* wurtzite AlN (space group P63mc), Ge on Al's site next to Li on Al's site: r2SCAN meta-GGA pair binding energy (Ge<sub>Al</sub><sup>•</sup> + Li<sub>Al</sub><sup>×</sup> -> (Ge<sub>Al</sub>-Li<sub>Al</sub>)<sup>•</sup>, positive means attraction) 0.28 eV, pair binding energy (Ge<sub>Al</sub><sup>•</sup> + Li<sub>Al</sub>′ -> (Ge<sub>Al</sub>-Li<sub>Al</sub>)<sup>×</sup>, positive means attraction) 0.72 eV, pair binding energy (Ge<sub>Al</sub><sup>•</sup> + Li<sub>Al</sub>′′ -> (Ge<sub>Al</sub>-Li<sub>Al</sub>)′, positive means attraction) 1.19 eV
* Sc<sub>2</sub>CrF<sub>8</sub> (space group C2/m), (221) face, terminated by F (out of ScF), with CrF (out of CrF<sub>2</sub>) and 2 F beneath, from the bulk band edges: HSE06 hybrid DFT VBM depth below vacuum 5.77 eV
* Mg2Cd2TeSe3 (space group C2), Li on Mg's site, in the growth that favours it most: r2SCAN+rVV10 with HSE06 band edges (remark: further charges may be stable) E<sub>f</sub>(q = +1, E<sub>F</sub> = E<sub>VBM</sub>) 1.57 eV, E<sub>f</sub>(q = 0, E<sub>F</sub> = E<sub>VBM</sub>) 0.86 eV, E<sub>f</sub>(q = -1, E<sub>F</sub> = E<sub>VBM</sub>) 1.54 eV
* Zr6FeZn2 (space group P-62m), (11-20) surface, ending in Zr over 2 Zr: r2SCAN meta-GGA work function Φ 3.65 eV